DFT results

HSE06 run on Si0.67Sr0.24Al0.09O1.72 glass (remark: a learned potential made the glass) finished: computed gap with tail states = 5.586 eV
HSE06 run on Si0.56Al0.39Ti0.05O1.81 glass (remark: a learned potential made the glass) finished: computed gap with tail states = 4.879 eV
HSE06 run on amorphous Si95Sc5 oxynitride with 33% N (remark: a learned potential made the glass) finished: computed gap with tail states = 4.371 eV
HSE06 run on Y0.43Al0.35Si0.12La0.1O1.56 glass (remark: a learned potential made the glass) finished: computed gap with tail states = 5.356 eV
HSE06 run on Si0.47La0.33Sr0.2O1.64 glass (remark: a learned potential made the glass) finished: computed gap with tail states = 5.573 eV
r2SCAN run on Si0.79Mg0.11Ti0.1Ox glass (remark: a learned potential made the glass) finished: computed gap with tail states = 3.089 eV
HSE06 run on Si0.8Mg0.2Ox glass (remark: a learned potential made the glass) finished: computed gap with tail states = 5.601 eV
HSE06 run on Si0.65Al0.3Sr0.05O1.8 glass (remark: a learned potential made the glass) finished: computed gap with tail states = 6.043 eV
HSE06 run on amorphous Si94Sc6 oxynitride with 27% N (remark: a learned potential made the glass) finished: computed gap with tail states = 4.131 eV
r2SCAN run on Si0.51Mg0.22Y0.16Sc0.11O1.65 glass (remark: a learned potential made the glass) finished: computed gap with tail states = 4.595 eV
HSE06 run on silicon lanthanum scandium oxynitride glass (Si0.63La0.27Sc0.1O1.32N0.33) (remark: a learned potential made the glass) finished: computed gap with tail states = 4.610 eV
HSE06 run on Si0.48Al0.43Sc0.09O1.74 glass (remark: a learned potential made the glass) finished: computed gap with tail states = 5.843 eV
HSE06 run on silicon scandium oxynitride glass (Si0.95Sc0.05O1.64N0.224) (remark: a learned potential made the glass) finished: computed gap with tail states = 5.337 eV
HSE06 run on Si0.88Ta0.12Ox glass (remark: a learned potential made the glass) finished: computed gap with tail states = 5.898 eV
HSE06 run on Si0.52Mg0.43Y0.05O1.55 glass (remark: a learned potential made the glass) finished: computed gap with tail states = 5.397 eV
HSE06 run on lanthanum silicon strontium yttrium oxynitride glass (La0.46Si0.41Sr0.08Y0.05O1.317N0.232) (remark: a learned potential made the glass) finished: computed gap with tail states = 4.408 eV